| Formula | Space group | Case | Functional | Remark | Result | experiment |
|---|---|---|---|---|---|---|
| rhombohedral V2O3 (0001) surface | - | film 4.7 angstroms in thickness | PBEsol | - | work function 3.24 eV | V2O3 (R-3c): work function 4.9 eV (photoemission spectroscopy) |
| rhombohedral GaInO2 | R3m | two-dimensional crystal, 2-layer | HSE06@PBE | doubtful | electron affinity 5.61 eV | - |
| trigonal AlGaPSb (11-20) surface | P3m1 | film 12.3 angstroms in thickness | SCAN | - | ionization potential 4.92 eV | - |
| cubic Cd4TeSe3 | P-43m | - | optB88-vdW | - | transverse speed of sound in a polycrystal 1.549 km/s; elastic Debye temperature 164.4 K | - |
| orthorhombic Mo2WTa3 | Amm2 | - | r2SCAN | - | density of states within about 0.4 eV of the Fermi level 0.672 states/eV per atom | - |
| Sn2ZnNi | - | (10-10) slab, ~7 Å thick | MS2 | - | density of states within about 0.2 eV of the Fermi level 0.563 states/eV per atom | - |
| trigonal Zr2HfN3 (10-10) surface | P-3m1 | film 5.6 angstroms in thickness | MACE-MPA-0 (machine-learned potential) | - | surface energy 2.32 J/m² | - |
| rhombohedral CoYO3 (11-20) surface | R-3c | film 5.3 angstroms in thickness | MACE-MPA-0+D3(BJ) (machine-learned potential) | - | surface energy 1.20 J/m² | - |
| 2H-InAs (10-10) surface | - | film 14.9 angstroms in thickness | RPBE | - | ionization potential 4.65 eV | InAs (F-43m): ionisation energy 5.3 eV (photoemission threshold) |
| rhombohedral CuPrO2 (11-20) surface | R-3m | film 3.7 angstroms in thickness | PBE | - | density of states within about 0.2 eV of the Fermi level 1.024 states/eV per atom; spin polarisation near the Fermi level 100 %; largest spin moment on one atom 1.876 μB | - |
| face-centered cubic Ir (111) surface | - | film 6.7 angstroms in thickness | LDA | doubtful: it includes the strain energy of another functional's geometry | surface energy 2.86 J/m² | - |
| rhombohedral Ta2CS (11-20) surface | R-3m | film 4.9 angstroms in thickness | PBEsol | - | surface energy 2.17 J/m² | - |
| orthorhombic Nb2TaCN2 (001) surface | Immm | film 14.0 angstroms in thickness | r2SCAN | doubtful: it includes the strain energy of another functional's geometry | surface energy 1.79 J/m² | - |
| monoclinic Ge2Si | C2/m | Al on the Si site, Al doping level: 8.33% | PBEsol | - | calculated widest gap near the Fermi level 0.347 eV; calculated gap between filled and empty levels 0.000 eV | - |
| monoclinic Al4SbPAs2 | Pm | - | PBEsol | - | calculated band gap 0.61 eV | - |
| tetragonal Ta3Ga2 (100) surface | P4/mbm | film 3.4 angstroms in thickness | RPBE | - | work function 4.28 eV | - |
| Si3Ge3N8 | R-3m | - | SevenNet-0 (machine-learned potential) | - | bulk modulus 281 GPa | - |
| SnGeSe4 | - | sheet | r²SCAN+D3(BJ) | - | ionization potential 6.12 eV | - |
| tetragonal HfO2 (100) surface | P42/nmc | film 8.9 angstroms in thickness | PBEsol | - | mean distance to the nearest neighbour 2.042 Å; distance between the film's outermost nuclei 7.246 Å; shortest distance between two atoms 1.998 Å | - |
| trigonal Mo4SSe3Te4 | P3m1 | neutral Mo on the Se site (site 3 of 3), 48-atom supercell, elemental reference states | PBEsol | doubtful: it includes the strain energy of another functional's geometry | defect formation energy 5.22 eV | - |
| BiRuO3 | R3c | Pb substituting for Bi, 1 in 6 | PET-MAD-S 1.6 (machine-learned potential) | - | substitution energy -0.20 eV | - |
| 3R-MoS2 | R3m | - | HSE06@PBE | - | calculated band gap 1.25 eV | - |
| orthorhombic Mo2Nb | Fmmm | - | PBEsol | - | volume 16.0 Å³ per atom | - |
| trigonal PbGe7 | P3m1 | neutral Pb vacancy, 32 atoms per supercell | LAK | - | density of states within about 0.4 eV of the Fermi level 0.234 states/eV per atom | - |
| SrCaMg4 | P63mc | (10-10) surface, 5.5 Å film | PBEsol | - | mean distance to the nearest neighbour 3.215 Å; distance between the film's outermost nuclei 3.941 Å; shortest distance between two atoms 3.035 Å | - |
| tetragonal Cd2SSe | P-4m2 | Sb on the Se site, 1 out of 8 | PBEsol | - | calculated widest gap near the Fermi level 0.316 eV; calculated gap between filled and empty levels 0.000 eV | - |
| Heusler SnCo2Ti (110) surface | Fm-3m | film 4.2 angstroms in thickness | r2SCAN | doubtful | density of states within about 0.2 eV of the Fermi level 0.723 states/eV per atom; spin polarisation near the Fermi level -31.48 %; largest spin moment on one atom 1.007 μB | - |
| trigonal GaIn2PAs2 | P3m1 | Pb on the In site (next to 3 As and 1 P), 1 out of 8 | PBE | - | substitution energy 1.12 eV | - |
| orthorhombic Ga2PAs (110) surface | Pmc21 | film 10.3 angstroms in thickness | PBE | - | electron affinity 3.83 eV | - |
| monoclinic Al3P2As | Cm | - | PBE+D3 | doubtful | mean electron mass 0.33 electron masses | - |
| tetragonal TiPbO3 | - | neutral Pb on the Ti site, 30-atom supercell, elemental reference states | LDA | doubtful: it includes the strain energy of another functional's geometry | defect formation energy 7.42 eV | - |
| NbPSe | Immm | (100) surface, 5.1 Å film | PBEsol | - | density of states within about 0.2 eV of the Fermi level 0.681 states/eV per atom | - |